According to r2SCAN+U, ahrensite (Fe2SiO4) has an E_form of -2.19 eV per atom. Experiment gives it a formation enthalpy of -351.9 kcal/mol (spinel). At the DFT (PBEsol) level, Y6In2O (Fm-3m, No. 225) shows an E_form of -0.96 eV per atom. At the DFT (r2SCAN) level, SrRh2Ga2 (Fddd, No. 70) shows an E_form of -0.77 eV per atom. According to r2SCAN+rVV10, SrP (P-62m) has an E_form of -1.25 eV per atom. According to r2SCAN+U, Lu2Mn2O7 (Fd-3m) has an E_form of -2.89 eV per atom. According to r2SCAN+rVV10, VSb3O7 (P-1, No. 2) has an E_form of -1.79 eV per atom. At the r2SCAN+rVV10 level, HoNi2B (P6_422, No. 181) shows an E_form of -0.54 eV per atom. At the DFT (r2SCAN) level, monoclinic Nb12O29 shows an E_form of -2.88 eV per atom. At the PBE0 level, BaY2O4 (Pnma, No. 62) shows an E_form of -3.43 eV per atom. According to rev-vdW-DF2, Sn4P3 (R-3m, No. 166) has an E_form of -0.08 eV per atom. According to DFT (r2SCAN), Fe2CoAl (P4/nmm, No. 129) has an E_form of -0.26 eV per atom. At the DFT (r2SCAN) level, Ba2IrO3 (Immm) shows an E_form of -2.13 eV per atom.